Calculated properties

* gaseous Sn(SiMe3)Cl3, name: trichloro(trimethylsilyl)tin: G0W0@ωB97X-D3(BJ)//ωB97X-D3(BJ) (remark: not checked against measurements) EB of occupied level 14 (numbered from the HOMO, degenerate levels grouped) 24.3 eV, EB of occupied level 15 (numbered from the HOMO, degenerate levels grouped) 25.1 eV
* gaseous Ga(allyl)Me2, name: (allyl)dimethylgallium: G0W0@ωB97X-D3(BJ)//ωB97X-D3(BJ) (remark: not checked against measurements) EB of occupied level 14 (numbered from the HOMO, degenerate levels grouped) 25.3 eV
* gaseous C3F8, name: octafluoropropane: G0W0@ωB97X-D3(BJ)//ωB97X-D3(BJ) (remark: not checked against measurements) EB of occupied level 14 (numbered from the HOMO, degenerate levels grouped) 27.1 eV, EB of occupied level 15 (numbered from the HOMO, degenerate levels grouped) 39.4 eV, EB of occupied level 17 (numbered from the HOMO, degenerate levels grouped) 41.0 eV
* gaseous ZnCl2(C2H4), name: dichloro(ethylene)zinc: G0W0@ωB97X-D3(BJ)//ωB97X-D3(BJ) (remark: not checked against measurements) EB of occupied level 14 (numbered from the HOMO, degenerate levels grouped) 24.5 eV, EB of occupied level 15 (numbered from the HOMO, degenerate levels grouped) 26.1 eV
* gaseous SbH2(NHtBu), name: (tert-butylamido)dihydridoantimony: G0W0@ωB97X-D3(BJ)//ωB97X-D3(BJ) (remark: not checked against measurements) EB of occupied level 14 (numbered from the HOMO, degenerate levels grouped) 22.3 eV, EB of occupied level 15 (numbered from the HOMO, degenerate levels grouped) 24.1 eV, EB of occupied level 16 (numbered from the HOMO, degenerate levels grouped) 27.2 eV
* gaseous InH2(NHtBu), name: (tert-butylamido)dihydridoindium: G0W0@ωB97X-D3(BJ)//ωB97X-D3(BJ) (remark: not checked against measurements) EB of occupied level 14 (numbered from the HOMO, degenerate levels grouped) 24.2 eV, EB of occupied level 15 (numbered from the HOMO, degenerate levels grouped) 24.5 eV, EB of occupied level 16 (numbered from the HOMO, degenerate levels grouped) 27.0 eV